First-principles data

## aqueous germanium–germanium bond oxidation in the GeH2(GeH3)–GeH3 cluster model of Ge with HO2⁻ as the oxidant, 3 further explicit waters, etchant at 1 mol/L, one-step oxidation
r²SCAN-D4/SMD//B3LYP-D4 results
remark: this method missed its lab check; the change with temperature is unreliable; ωB97M-V's barriers for Ge and SiGe are far above those from measured etch rates
log₁₀(k_TST/s⁻¹) per bond (80 °C, [etchant] = 1 M): -0.4